DFT results

Crystal, Space group, Case, Theory, Remark, Result
hexagonal tungsten monocarbide, P6̄m2, "freestanding (0001) thin film (t = 1.28 nm), 9 atomic layers, W-terminated on both sides, ordered Cl adlayer of 6.8 atoms/nm² on the top surface, T = 300 K, transport along [11̄00]", RPBE on rescaled r2SCAN geometries, not checked against measurements; the adsorbed atoms are so close that they probably repel and overlap, ballistic conductance per width (Fermi level shifted by -0.2 eV) 5.45 G₀/nm; ballistic conductance per width (Fermi level shifted by -0.1 eV) 5.58 G₀/nm; ballistic conductance per width (Fermi level shifted by +0.1 eV) 6.27 G₀/nm; ballistic conductance per width (Fermi level shifted by +0.2 eV) 6.63 G₀/nm
tetragonal copper dialuminide, I4/mcm, "freestanding (110) thin film (t = 3.11 nm), 29-layer slab, Al-terminated on both sides, outermost Al–Al interlayer spacing 1.35 Å before relaxation, ordered O adlayer on the top surface at 4.9 atoms/nm², transport along [11̄1̄] at 300 K", r²SCAN, not checked against measurements, ballistic conductance per width (Fermi level shifted by -0.2 eV) 23.6 G₀/nm; ballistic conductance per width (Fermi level shifted by -0.1 eV) 24.7 G₀/nm; ballistic conductance per width (Fermi level shifted by +0.1 eV) 24.3 G₀/nm; ballistic conductance per width (Fermi level shifted by +0.2 eV) 25.1 G₀/nm
trigonal Pd₂Al₃, P3̄m1, "freestanding (112̄0) thin film (t = 0.63 nm), conduction along [11̄00] at 300 K, 3 atomic planes thick", RPBE on rescaled r2SCAN geometries, not checked against measurements, ballistic conductance per width 5.43 G₀/nm; ballistic conductance per cross-sectional area 0.655 ×10¹⁵ S/m²; ratio to the bulk's ballistic conductance per area 1.17; ratio to the bulk's conductivity (at the same constant relaxation time) 0.793
tetragonal tantalum monophosphide, I4₁md, "freestanding (100) thin film (t = 1.83 nm), conduction along [010] at 300 K, 11 atomic planes thick", RPBE on rescaled r2SCAN geometries, not checked against measurements; functionals differ widely on its moments, ballistic conductance per width 3.78 G₀/nm; ballistic conductance per cross-sectional area 0.159 ×10¹⁵ S/m²; ratio to the bulk's ballistic conductance per area 3.15; ratio to the bulk's conductivity (at the same constant relaxation time) 1.83; share of the ballistic conductance in the majority spin channel 47 %
cubic metallic silver, Fm3̄m, "freestanding (111) thin film (t = 0.71 nm), 3 atomic layers thick, top surface covered by an ordered chlorine overlayer at 6.9 atoms nm⁻², T = 300 K, current ∥ [101̄]", RPBE on rescaled r2SCAN geometries, not checked against measurements; the adsorbed atoms are so close that they probably repel and overlap, ballistic conductance per width (Fermi level shifted by -0.2 eV) 6.01 G₀/nm; ballistic conductance per width (Fermi level shifted by -0.1 eV) 5.80 G₀/nm; ballistic conductance per width (Fermi level shifted by +0.1 eV) 5.36 G₀/nm; ballistic conductance per width (Fermi level shifted by +0.2 eV) 5.42 G₀/nm
tetragonal tungsten silicide, I4/mmm, "freestanding (110) thin film (t = 1.14 nm), 5 atomic layers thick, top surface covered by an ordered oxygen overlayer at 5.6 atoms nm⁻², T = 300 K, current ∥ [11̄0]", PBEsol on rescaled r2SCAN geometries, not checked against measurements, ballistic conductance per width 5.83 G₀/nm; ballistic conductance per cross-sectional area 0.398 ×10¹⁵ S/m²; ratio to the bulk's ballistic conductance per area 2.89; ratio to the bulk's conductivity (at the same constant relaxation time) 1.19; ratio to the clean film's ballistic conductance (along the same crystal direction) 0.840
trigonal tantalum heminitride, P3̄m1, "freestanding (011̄1) thin film (t = 0.47 nm), 6-atomic-layer slab, both surfaces Ta-terminated, unrelaxed spacing of 0.18 Å to the subsurface N layer, T = 300 K, transport along [21̄1̄0]", PBEsol + non-self-consistent spin-orbit coupling on rescaled r2SCAN geometries, not checked against measurements; very sensitive to the Fermi level, ballistic conductance per width 2.79 G₀/nm; ballistic conductance per cross-sectional area 0.463 ×10¹⁵ S/m²; ratio to the bulk's ballistic conductance per area 0.708; ratio to the bulk's conductivity (at the same constant relaxation time) 0.386
cubic iridium, Fm3̄m, "freestanding (110) thin film (t = 3.95 nm), conduction along [11̄0] at 300 K, 29 atomic planes thick", r²SCAN, not checked against measurements; a lower magnetic state may have been missed, ballistic conductance per width (Fermi level shifted by -0.2 eV) 77.2 G₀/nm; ballistic conductance per width (Fermi level shifted by -0.1 eV) 77.4 G₀/nm; ballistic conductance per width (Fermi level shifted by +0.1 eV) 81.6 G₀/nm; ballistic conductance per width (Fermi level shifted by +0.2 eV) 83.7 G₀/nm
Ru2Al3, I4/mmm, "free-standing 1.86 nm thick (101) film, 31 atomic layers, both faces Al-terminated and cut 0.58 Å above the next Al layer, 300 K, current along [1-1-1]", RPBE on rescaled r2SCAN geometries, not checked against measurements, ballistic conductance per width (Fermi level shifted by -0.2 eV) 5.96 G₀/nm; ballistic conductance per width (Fermi level shifted by -0.1 eV) 7.07 G₀/nm; ballistic conductance per width (Fermi level shifted by +0.1 eV) 5.87 G₀/nm; ballistic conductance per width (Fermi level shifted by +0.2 eV) 4.89 G₀/nm
hexagonal rhenium, P6₃/mmc, "freestanding (101̄0) thin film (t = 0.48 nm), 4 atomic planes, top and bottom Re-terminated and truncated 0.80 Å above the next plane, [12̄10] transport at 300 K", RPBE on rescaled r2SCAN geometries, not checked against measurements, ballistic conductance per width 9.18 G₀/nm; ballistic conductance per cross-sectional area 1.48 ×10¹⁵ S/m²; ratio to the bulk's ballistic conductance per area 1.34; ratio to the bulk's conductivity (at the same constant relaxation time) 1.27
tetragonal Al₃Hf, I4/mmm, "freestanding (112) thin film (t = 1.41 nm), D022 structure, 6 atomic planes, 300 K, transport direction [111̄]", RPBE on rescaled r2SCAN geometries, not checked against measurements, ballistic conductance per width 6.56 G₀/nm; ballistic conductance per cross-sectional area 0.356 ×10¹⁵ S/m²; ratio to the bulk's ballistic conductance per area 0.752; ratio to the bulk's conductivity (at the same constant relaxation time) 0.451
hexagonal Al₃Ir, P6₃/mmc, "freestanding (112̄0) thin film (t = 0.43 nm), conduction along [0001] at 300 K, 2 atomic planes thick", PBEsol on rescaled r2SCAN geometries, not checked against measurements, ballistic conductance per width (Fermi level shifted by -0.2 eV) 2.89 G₀/nm; ballistic conductance per width (Fermi level shifted by -0.1 eV) 2.79 G₀/nm; ballistic conductance per width (Fermi level shifted by +0.1 eV) 3.74 G₀/nm; ballistic conductance per width (Fermi level shifted by +0.2 eV) 3.64 G₀/nm
PtAl, P213, "free-standing 1.22 nm thick (100) film, 10 atomic layers, both faces Al/Pt-terminated and cut 0.92 Å above the next Al/Pt layer, with 4.2 F atoms/nm² adsorbed in an ordered layer on the top face, 300 K, current along the less conductive in-plane <100> axis", PBEsol + non-self-consistent spin-orbit coupling on rescaled r2SCAN geometries, not checked against measurements, ballistic conductance per width 3.94 G₀/nm; ballistic conductance per cross-sectional area 0.251 ×10¹⁵ S/m²; ratio to the bulk's ballistic conductance per area 1.27; ratio to the bulk's conductivity (at the same constant relaxation time) 1.17; ratio to the clean film's ballistic conductance (along the same crystal direction) 0.878
cubic osmium monosilicide, Pm3̄m, "freestanding (110) thin film (t = 0.83 nm), conduction along [001] at 300 K, 4 atomic planes thick", RPBE on rescaled r2SCAN geometries, not checked against measurements, ballistic conductance per width (Fermi level shifted by -0.2 eV) 8.38 G₀/nm; ballistic conductance per width (Fermi level shifted by -0.1 eV) 7.83 G₀/nm; ballistic conductance per width (Fermi level shifted by +0.1 eV) 8.56 G₀/nm; ballistic conductance per width (Fermi level shifted by +0.2 eV) 8.19 G₀/nm
hexagonal niobium disilicide, P6₂22, "freestanding (101̄0) thin film (t = 1.2 nm), atomic layers: 17, termination: Si on both faces, as-cut spacing to next Si layer: 0.66 Å, temperature: 300 K, transport direction: [0001]", PBEsol on rescaled r2SCAN geometries, not checked against measurements, ballistic conductance per width (Fermi level shifted by -0.2 eV) 3.51 G₀/nm; ballistic conductance per width (Fermi level shifted by -0.1 eV) 4.25 G₀/nm; ballistic conductance per width (Fermi level shifted by +0.1 eV) 4.91 G₀/nm; ballistic conductance per width (Fermi level shifted by +0.2 eV) 3.53 G₀/nm
cubic OsAl, Pm3̄m, "freestanding (100) thin film (t = 0.45 nm), 3-atomic-layer slab, Al termination on both surfaces, 300 K, current ∥ [011]", r²SCAN, "not checked against measurements; the relaxation wasn't fully converged; magnetic here, unlike the bulk, perhaps spuriously", ballistic conductance per width 3.16 G₀/nm; ballistic conductance per cross-sectional area 0.545 ×10¹⁵ S/m²; ratio to the bulk's ballistic conductance per area 0.401; ratio to the bulk's conductivity (at the same constant relaxation time) 0.326; share of the ballistic conductance in the majority spin channel 72 %
cubic nickel, Fm3̄m, "freestanding (111) thin film (t = 1 nm), conduction along [101̄] at 300 K, 5 atomic planes thick", RPBE on rescaled PBEsol geometries, not checked against measurements, ballistic conductance per width (Fermi level shifted by -0.2 eV) 19.6 G₀/nm; ballistic conductance per width (Fermi level shifted by -0.1 eV) 20.5 G₀/nm; ballistic conductance per width (Fermi level shifted by +0.1 eV) 21.7 G₀/nm; ballistic conductance per width (Fermi level shifted by +0.2 eV) 19.8 G₀/nm
tetragonal Os₂Al₃, I4/mmm, "freestanding (101) thin film (t = 0.36 nm), atomic layers: 6, termination: Al on both faces, as-cut spacing to next Al layer: 0.59 Å, temperature: 300 K, transport direction: [010]", PBEsol + non-self-consistent spin-orbit coupling on rescaled r2SCAN geometries, not checked against measurements, ballistic conductance per width (Fermi level shifted by -0.2 eV) 1.89 G₀/nm; ballistic conductance per width (Fermi level shifted by -0.1 eV) 2.37 G₀/nm; ballistic conductance per width (Fermi level shifted by +0.1 eV) 2.05 G₀/nm; ballistic conductance per width (Fermi level shifted by +0.2 eV) 1.45 G₀/nm
tetragonal tantalum monoarsenide, I4₁md, "freestanding (001) thin film (t = 1.17 nm), non-symmetric slab, 8 layers of atoms, tantalum-terminated upper face decorated with ordered oxygen adatoms (8.4 nm⁻²), at 300 K, current parallel to the more resistive <100> axis in the film plane", RPBE on rescaled r2SCAN geometries, not checked against measurements, ballistic conductance per width (Fermi level shifted by -0.2 eV) 6.40 G₀/nm; ballistic conductance per width (Fermi level shifted by -0.1 eV) 5.46 G₀/nm; ballistic conductance per width (Fermi level shifted by +0.1 eV) 3.60 G₀/nm; ballistic conductance per width (Fermi level shifted by +0.2 eV) 3.53 G₀/nm
TiSi2, Cmcm, "free-standing 1.58 nm thick (010) film, 11 atomic layers, both faces Si-terminated and cut 1.99 Å above the next Ti layer, 300 K, current along [100]", RPBE on rescaled r2SCAN geometries, not checked against measurements, ballistic conductance per width 10.5 G₀/nm; ballistic conductance per cross-sectional area 0.509 ×10¹⁵ S/m²; ratio to the bulk's ballistic conductance per area 1.43; ratio to the bulk's conductivity (at the same constant relaxation time) 1.51
hexagonal titanium, P6₃/mmc, "freestanding (0001) thin film (t = 3.94 nm), conduction along [112̄0] at 300 K, 17 atomic planes thick", PBEsol on rescaled r2SCAN geometries, not checked against measurements; functionals differ widely on its moments, ballistic conductance per width (Fermi level shifted by -0.2 eV) 32.9 G₀/nm; ballistic conductance per width (Fermi level shifted by -0.1 eV) 33.9 G₀/nm; ballistic conductance per width (Fermi level shifted by +0.1 eV) 42.2 G₀/nm; ballistic conductance per width (Fermi level shifted by +0.2 eV) 53.6 G₀/nm
cubic platinum dialuminide, Fm3̄m, "freestanding (110) thin film (t = 0.83 nm), conduction along [11̄0] at 300 K, 4 atomic planes thick", RPBE on rescaled r2SCAN geometries, not checked against measurements, ballistic conductance per width (Fermi level shifted by -0.2 eV) 6.55 G₀/nm; ballistic conductance per width (Fermi level shifted by -0.1 eV) 7.33 G₀/nm; ballistic conductance per width (Fermi level shifted by +0.1 eV) 7.17 G₀/nm; ballistic conductance per width (Fermi level shifted by +0.2 eV) 8.06 G₀/nm
tetragonal ditungsten nitride, I4₁/amd, "freestanding (100) thin film (t = 0.43 nm), conduction along [010] at 300 K, 2 atomic planes thick", PBEsol on rescaled r2SCAN geometries, not checked against measurements, ballistic conductance per width 6.50 G₀/nm; ballistic conductance per cross-sectional area 1.18 ×10¹⁵ S/m²; ratio to the bulk's ballistic conductance per area 1.28; ratio to the bulk's conductivity (at the same constant relaxation time) 1.16
tetragonal diplatinum silicide, I4/mmm, "freestanding (101) thin film (t = 0.66 nm), 6-atomic-layer slab, both surfaces Pt-terminated, unrelaxed spacing of 0.82 Å to the subsurface Si layer, T = 300 K, transport along [11̄1̄]", PBEsol on rescaled r2SCAN geometries, not checked against measurements, ballistic conductance per width (Fermi level shifted by -0.2 eV) 4.09 G₀/nm; ballistic conductance per width (Fermi level shifted by -0.1 eV) 4.18 G₀/nm; ballistic conductance per width (Fermi level shifted by +0.1 eV) 4.29 G₀/nm; ballistic conductance per width (Fermi level shifted by +0.2 eV) 4.71 G₀/nm